DFT results

| Crystal | Symmetry | System | Method | Result | experiment |
|---|---|---|---|---|---|
| fluorite cadmium fluoride | #225 | under uniaxial strain of -0.75% in the [111] direction | r2SCAN meta-GGA | lattice constant a 5.401 Å; volumetric mass density 6.341 g/cm3; mean nearest-neighbour distance 2.327 Å; shortest bond length from Cd to its first coordination sphere 2.327 Å; longest Cd bond length in the first coordination shell 2.343 Å; average transverse strain 0.302 % | unstrained CdF2 (CaF2 type, Fm-3m): a = 5.41 Å; unstrained CdF2 (Fm-3m): density 6.33 g/cm³ (298 K) |
| Au₄KCs₃ | #221 | - | mBJ | CBM effective mass 0.46 m_e | - |